First-principles data

rev-vdW-DF2 predicts that CCCHCO* → CHCC* + CO* on Ru(10-11) has a C-C distance in the transition state (breaking bond) of 1.58 Å, a magnitude of the transition state's imaginary frequency (rigid slab) of 139 cm-1, a net Bader charge on the adsorbate in the transition state of -0.97 e and a zero-point correction to the forward barrier of -0.06 eV.